Computed values

PBEsol+DMFT gives CsFeSb (P4/nmm) a maximum PM-phase persistent d-shell moment of 1.654 μB, a max. instantaneous d moment of 2.292 μB and an effective mass enhancement of 3.054. PBEsol+DMFT predicts that Pt12Ni2Ru (I4/m, no. 87) has a maximum PM-phase persistent d-shell moment of 0.380 μB, a max. instantaneous d moment of 1.637 μB and an effective mass enhancement of 1.260. PBEsol+DMFT predicts that Fe3Ni (Immm) (at 4 GPa) has a maximum PM-phase persistent d-shell moment of 1.860 μB and a max. instantaneous d moment of 2.382 μB. PBEsol+DMFT gives MnRuBr6 (C2/m, no. 12) (-2.4% biaxial (010) strain at constant perpendicular cell length) a maximum PM-phase persistent d-shell moment of 4.773 μB and a max. instantaneous d moment of 4.796 μB. PBEsol+DMFT predicts that Ba3Fe2SnO9 (P-3m1, no. 164) has a maximum PM-phase persistent d-shell moment of 3.878 μB and a max. instantaneous d moment of 4.025 μB. PBEsol+DMFT predicts that CuMoSe4 (P-1, no. 2) has a maximum PM-phase persistent d-shell moment of 0.230 μB, a max. instantaneous d moment of 1.802 μB and an effective mass enhancement of 1.125. PBEsol+DMFT gives Ti4N3SO (Cm) a maximum PM-phase persistent d-shell moment of 0.119 μB, a max. instantaneous d moment of 1.442 μB and an effective mass enhancement of 1.183. PBEsol+DMFT gives Ni2GeO4 (Fd-3m, no. 227) a maximum PM-phase persistent d-shell moment of 1.874 μB and a max. instantaneous d moment of 1.907 μB. PBEsol+DMFT predicts that A15 Nb3Ge ((111) biaxial strain, ε = -1.5%) has a maximum PM-phase persistent d-shell moment of 0.140 μB, a max. instantaneous d moment of 1.726 μB and an effective mass enhancement of 1.117. PBEsol+DMFT predicts that NiNb2O6 (Cmmm, no. 65) (remark: not the ground state) has a maximum PM-phase persistent d-shell moment of 1.841 μB and a max. instantaneous d moment of 1.889 μB. PBEsol+DMFT gives Hf2VS2Se4 (Cm, no. 8) ((001) biaxial strain, ε = +1%) a maximum PM-phase persistent d-shell moment of 1.223 μB, a max. instantaneous d moment of 2.011 μB and an effective mass enhancement of 2.118. PBEsol+DMFT gives Co3PtCu (R3m, no. 160) (at a pressure of 2.5 GPa) a maximum PM-phase persistent d-shell moment of 1.288 μB, a max. instantaneous d moment of 1.773 μB and an effective mass enhancement of 3.000. PBEsol+DMFT gives SnHfMoSe6 (P3m1, no. 156) a maximum PM-phase persistent d-shell moment of 0.596 μB, a max. instantaneous d moment of 1.988 μB and an effective mass enhancement of 1.498. PBEsol+DMFT predicts that Mn2Fe2Co3 (R3m, no. 160) has a maximum PM-phase persistent d-shell moment of 1.261 μB, a max. instantaneous d moment of 2.173 μB and an effective mass enhancement of 2.063. PBEsol+DMFT gives Mg2MnAs2O8 (P-1, no. 2) a maximum PM-phase persistent d-shell moment of 4.845 μB and a max. instantaneous d moment of 4.861 μB. PBEsol+DMFT predicts that LiCa2RuO6 (I4/m) (+0.8% uniaxial strain along [110]) has a maximum PM-phase persistent d-shell moment of 0.525 μB, a max. instantaneous d moment of 1.751 μB and an effective mass enhancement of 1.336. PBEsol+DMFT predicts that Mn4PAs3 (Pm) (+3.6% uniaxial strain along [001]) has a maximum PM-phase persistent d-shell moment of 1.477 μB, a max. instantaneous d moment of 2.354 μB and an effective mass enhancement of 2.981. PBEsol+DMFT gives MnOBr (Pmmn) a maximum PM-phase persistent d-shell moment of 3.918 μB and a max. instantaneous d moment of 3.998 μB. PBEsol+DMFT gives corundum-type Ti2O3 (+3% axial strain in the [1-100] direction) a maximum PM-phase persistent d-shell moment of 0.158 μB, a max. instantaneous d moment of 1.325 μB and an effective mass enhancement of 1.356. PBEsol+DMFT predicts that Heusler TiCo2Ge has a maximum PM-phase persistent d-shell moment of 0.508 μB, a max. instantaneous d moment of 1.437 μB and an effective mass enhancement of 1.928. PBEsol+DMFT gives orthorhombic MnAl6 (-1.5% axial strain in the [001] direction) a maximum PM-phase persistent d-shell moment of 0.225 μB, a max. instantaneous d moment of 1.883 μB and an effective mass enhancement of 1.200. PBEsol+DMFT gives CoNi2In (I-4m2, no. 119) a maximum PM-phase persistent d-shell moment of 1.166 μB, a max. instantaneous d moment of 1.668 μB and an effective mass enhancement of 3.086. PBEsol+DMFT predicts that Ni3GeS4 (Pc, no. 7) has a maximum PM-phase persistent d-shell moment of 0.341 μB, a max. instantaneous d moment of 1.067 μB and an effective mass enhancement of 1.825. PBEsol+DMFT predicts that VFeIrNi (Pmmm, no. 47) ((001) biaxial strain, ε = +1%) has a maximum PM-phase persistent d-shell moment of 1.069 μB, a max. instantaneous d moment of 2.055 μB and an effective mass enhancement of 2.041.